DFT results

substitutional Al on W sites at the (114)[11̄0] symmetric tilt grain boundary of C11b-WSi₂, solute on the W site 1.1 Å away from the interface plane, boundary area of 0.82 nm² per solute atom
functional: r2SCAN
remark: not checked against measurements
segregation energy from a substitutional site in bulk WSi2 (negative if bound): -1.48 eV

P in place of Si at the WSi₂(110) (tetragonal) / TiN(111) (Ti-terminated) coincidence interface, most open Si site substituted (one solute per 0.71 nm²), 4:9 commensurate cells, misorientation 0.2°, TiN strains 1.2% and 0.4%
functional: r2SCAN
remark: not checked against measurements; an idealized interface, with no sites tried inside the TiN
segregation energy from a substitutional site in bulk WSi2 (negative if bound): -0.28 eV

B in place of Si at the coincidence heterointerface of tetragonal WSi₂(110) and Si-terminated zinc-blende (3C) SiC(111), solute substitution for Si at a distance of 0.9 Å from the interface plane, one solute per 0.71 nm², 4:9 surface-cell coincidence, 0.2° rotation, strain on SiC -1.7% and -2.5%
functional: r2SCAN
remark: not checked against measurements; an idealized interface, with no sites tried inside the SiC
segregation energy from a substitutional site in bulk WSi2 (negative if bound): 0.37 eV